Calculated properties

r²SCAN+rVV10 run on trigonal PbI2 (plumbous iodide) (space group P3m1) finished: layer electron affinity = 3.67 eV, layer thickness between outermost nuclei = 3.77 Å, layer strain when freed = 0.0 %, layer spacing in the crystal = 7.06 Å, shortest contact between layers = 4.21 Å
r²SCAN run on orthorhombic Sc4ZrN5 (space group Immm), (011) surface, outermost layer a half-occupied layer of N, subsurface Sc, N, Sc, N and Zr finished: work function = 2.86 eV